Calculated properties

V<sub>2</sub>AlC (P6<sub>3</sub>/mmc, hexagonal), single additional Sb atom, having taken the site of one Al, which it pushed off; r2SCAN; magnetic moment of Sb: 0 μB; relaxation volume: 20.9 Å³; shortest Sb-V distance: 2.71 Å; shortest Sb-Al distance: 2.96 Å
Ti<sub>2</sub>N (P4<sub>2</sub>/mnm, tetragonal), Sb<sub>i</sub> diffusion; r2SCAN; magnetic moment of Sb (at the transition state): 0 μB; relaxation volume (at the transition state): 22.0 Å³; shortest Sb-Ti distance (at the transition state): 2.37 Å; shortest Sb-N distance (at the transition state): 2.68 Å